Simulation summary

We ran r2SCAN ΔSCF on r2SCAN+rVV10 geometries on a surface Hf atom (bonded to 6 O, and to O of the adsorbate; 1.6 Å below the adsorbate-free surface's top heavy atom; one of 2 alike) beside intact adsorbed Si(nPr)(OMe)3 on HfO2(-111) (monoclinic, hydroxylated, 2.3 terminal OH nm⁻² + 2.3 bridging OH nm⁻²) (coverage 0.76 × 10¹⁴ cm⁻²) (remark: its lab check passed, but had no case like this; its calibration, in a metal, may not carry over; less sure for a transition metal in a compound) and found that its EB(Hf 4f7/2) (adsorbate-free surface E_vac = 0, calibrated to one experimental line) is 21.42 eV.
When a Hf atom (bonded to 4 Cl, and to O of the surface) of intact adsorbed HfCl4 on dehydrated a-SiO2 surface carrying free OH groups (1.4 per nm²) alongside strained, exposed Si atoms (coverage 0.69 × 10¹⁴ cm⁻²) is calculated with r2SCAN ΔSCF on r2SCAN+rVV10 geometries (remark: its lab check passed, but had no case like this; one small patch, and a learned potential made the glass; the surface is metastable, as it has a lower form; its calibration, in a metal, may not carry over; at best metastable, as a reacted form is lower; less sure for a transition metal in a compound), the EB(Hf 4f7/2) (adsorbate-free surface E_vac = 0, calibrated to one experimental line) is 23.46 eV.
When a Hf atom (in HfI3; bonded to 3 I, and to 3 N of the surface) of reacted HfI4 (split into HfI3 (on N) and I (on Si)) on amorphous Si3N4 bearing 4.3 NH2 groups and 4.3 NH groups per square nanometer (coverage 0.86 × 10¹⁴ cm⁻²) is calculated with r2SCAN ΔSCF on r2SCAN+rVV10 geometries (remark: its lab check passed, but had no case like this; one small patch, and a learned potential made the glass; the surface is metastable, as it has a lower form; its calibration, in a metal, may not carry over; other products may be lower; less sure for a transition metal in a compound), the EB(Hf 4f7/2) (adsorbate-free surface E_vac = 0, calibrated to one experimental line) is 20.30 eV.